First-principles data

1. HfS6Zr2 (space group #164), neutral Zr_{Hf}, supercell size: 36 atoms, reference: pure elements: PBEsol formation energy -0.1 eV
2. Al2Au2Sr (space group #129), neutral V_{Sr}, supercell size: 40 atoms, reference: pure elements: r2SCAN+SOC (remark: doubtful: it includes the strain energy of another functional's geometry) formation energy 3.5 eV
3. InLiNiZr (space group #216), neutral In_{Ni}, supercell size: 32 atoms, reference: pure elements: r2SCAN+rVV10 formation energy 2.7 eV
4. Hf3N2Sc (space group #164), neutral V_{N} (next to 4 Hf and 2 Sc), supercell size: 36 atoms, reference: pure elements: r2SCAN+D3(BJ) formation energy 4.3 eV
5. Ca2Ga7Ge (space group #115), neutral V_{Ga} (site 1 of 5), supercell size: 30 atoms, reference: pure elements: HSE06 (remark: doubtful: it includes the strain energy of another functional's geometry) formation energy 0.5 eV
6. Ni2PuSi2 (space group #139), neutral V_{Pu}, supercell size: 40 atoms, reference: pure elements: MACE-MPA-0 (machine-learned potential) formation energy 3.5 eV
7. CrMnNb2 (space group #123), neutral V_{Cr}, supercell size: 32 atoms, reference: pure elements: BLYP (remark: doubtful: it includes the strain energy of another functional's geometry) formation energy 0.8 eV
8. CGeSi2 (space group #26), neutral V_{C} (site 2 of 2), supercell size: 32 atoms, reference: pure elements: PBEsol formation energy 0.1 eV
9. Cd3MgSe4 (space group #156), neutral V_{Cd} (site 2 of 3), supercell size: 32 atoms, reference: pure elements: PBEsol (remark: doubtful) formation energy 3.5 eV
10. Ge3Si7Sn2 (space group #6), neutral Ge_{Si} (site 4 of 7), supercell size: 24 atoms, reference: pure elements: r²SCAN formation energy -0.1 eV
11. PtSSe (space group #156), neutral Se_{Pt} (next to 6 S), supercell size: 36 atoms, reference: pure elements: r²SCAN (remark: doubtful: it includes the strain energy of another functional's geometry) formation energy 2.6 eV
12. spinel manganese(IV) oxide, neutral F_{i}, supercell of 24 atoms, under oxygen-rich conditions: r²SCAN (remark: not the ground state) formation energy 1.9 eV
13. Ge7Sn5 (space group #156), neutral V_{Ge} (site 2 of 7), supercell of 36 atoms, under tin-rich conditions: MACE-MPA-0 (machine-learned potential) formation energy 1.5 eV
14. MgPd4Si3Sr2 (space group #115), neutral Si_{Pd} (site 1 of 3), supercell size: 40 atoms, reference: pure elements: HSE06 (remark: doubtful: it includes the strain energy of another functional's geometry) formation energy 0.9 eV
15. HfK2O6Ta (space group #225), neutral V_{Hf}, supercell size: 40 atoms, reference: pure elements: rev-vdW-DF2 (remark: doubtful: it includes the strain energy of another functional's geometry) formation energy 18.3 eV
16. HfRu3Sc2 (space group #164), neutral Ru_{Hf}, supercell size: 36 atoms, reference: pure elements: r²SCAN formation energy 2.4 eV
17. Ti6TaSiC4 (space group P-6m2), neutral C vacancy (site 1 of 2), 48-atom cell, from the pure elements: HSE06 (remark: doubtful: it includes the strain energy of another functional's geometry) formation energy 2.6 eV
18. Ga2Pd9Ta (space group #123), neutral V_{Ta}, supercell size: 48 atoms, reference: pure elements: HSE06 (remark: doubtful: it includes the strain energy of another functional's geometry) formation energy 3.8 eV
19. Ba3ScTa2O9 (space group P-3m1), neutral Ba-on-Ta antisite, 30-atom cell, from the pure elements: PBEsol formation energy 5.4 eV
20. Sc6Te2Se (space group C2/m), neutral Sc vacancy (next to 2 Se), 27-atom cell, from the pure elements: r2SCAN+SOC (remark: doubtful: it includes the strain energy of another functional's geometry) formation energy 0.7 eV
21. Br6CsLi2Y (space group #1), neutral V_{Br} (site 6 of 6), supercell size: 30 atoms, reference: pure elements: r²SCAN formation energy 4.4 eV
22. AsGa8P6Sb (space group #38), neutral Ga_{P} (site 3 of 3), supercell size: 32 atoms, reference: pure elements: HSE06 (remark: doubtful: it includes the strain energy of another functional's geometry) formation energy 2.5 eV
23. B2VW2 (space group #127), neutral Vac_{W}, supercell size: 30 atoms, reference: pure elements: PBEsol formation energy 3.3 eV
24. In2B3N5 (space group Cm), neutral N vacancy (site 5 of 5), 30-atom cell, from the pure elements: HSE06 (remark: doubtful: it includes the strain energy of another functional's geometry) formation energy 4.5 eV
25. GaNi4Zn3 (space group #51), neutral V_{Ni} (site 2 of 2), supercell size: 32 atoms, reference: pure elements: HSE06 (remark: doubtful: it includes the strain energy of another functional's geometry) formation energy 0.8 eV
26. AtO6RhSr (space group #149), neutral Sr_{i}, supercell size: 27 atoms, reference: pure elements: BEEF-vdW formation energy -2.9 eV
27. Lu2MgO6Ti (space group #14), neutral V_{Ti}, supercell size: 40 atoms, reference: pure elements: PET-OMat-S (machine-learned potential) formation energy 14.7 eV
28. Ba3Ir4In4 (space group I-42m), neutral Ba vacancy, 33-atom cell, from the pure elements: HSE06 (remark: doubtful: it includes the strain energy of another functional's geometry) formation energy 2.2 eV
29. In2Pd2RhSnY3 (space group #8), neutral V_{Y} (site 2 of 2), supercell size: 27 atoms, reference: pure elements: PET-MAD-S 1.6 (machine-learned potential) formation energy 3.5 eV
30. Al5Mo2Ru (space group #123), neutral V_{Ru}, supercell size: 32 atoms, reference: pure elements: PBEsol formation energy 0.4 eV
31. Ge5Si11 (space group #156), neutral V_{Ge} (site 2 of 5), supercell of 64 atoms, under silicon-rich conditions: LDA (remark: doubtful: it includes the strain energy of another functional's geometry) formation energy 2.9 eV
32. Hf3ScTe8 (space group #12), neutral Sc_{Hf} (site 1 of 2), supercell size: 24 atoms, reference: pure elements: rVV10 (remark: doubtful: a label or description may not fit the structure that was computed) formation energy -0.4 eV